MoNi2Pd5 in Pbam was studied in r2SCAN, where its lightness (L*) equals 88, its colour parameter a* equals -1, its b* value equals 3 and its chroma in the CIE L*a*b* colour space equals 3.

monoclinic La₂Ag₂Ga intermetallic in No. 12 was studied in r2SCAN, where its lightness (L*) equals 80, its colour parameter a* equals 0.00, its b* value equals 6 and its chroma in the CIE L*a*b* colour space equals 6.

hexagonal Nb₂V₃Pt intermetallic in No. 194 was studied in r2SCAN, where its lightness (L*) equals 82, its colour parameter a* equals -1, its b* value equals 2 and its chroma in the CIE L*a*b* colour space equals 3.

Within r2SCAN, tetragonal calcium nickel silicide (CaNi₄Si₄) in No. 87 is found to have a lightness (L*) of 78, a colour parameter a* of -4, a b* value of 3 and a chroma in the CIE L*a*b* colour space of 5.

Within r2SCAN, orthorhombic zinc titanium nitride (ZnTi₆N₄) in No. 63 is found to have a lightness (L*) of 79, a colour parameter a* of 1, a b* value of 4 and a chroma in the CIE L*a*b* colour space of 4.

hexagonal Sc₅Ga₃ intermetallic in No. 193 was studied in r2SCAN, where its lightness (L*) equals 76, its colour parameter a* equals 4, its b* value equals 12 and its chroma in the CIE L*a*b* colour space equals 13.

tetragonal lanthanum platinum tin silicide (La₂Pt₄SnSi₃) in No. 115 was studied in r2SCAN, where its lightness (L*) equals 73, its colour parameter a* equals 3, its b* value equals 0.00 and its chroma in the CIE L*a*b* colour space equals 3.

Within r2SCAN, tetragonal Sc₂MgFe intermetallic in No. 123 is found to have a lightness (L*) of 79, a colour parameter a* of -2, a b* value of 1 and a chroma in the CIE L*a*b* colour space of 2.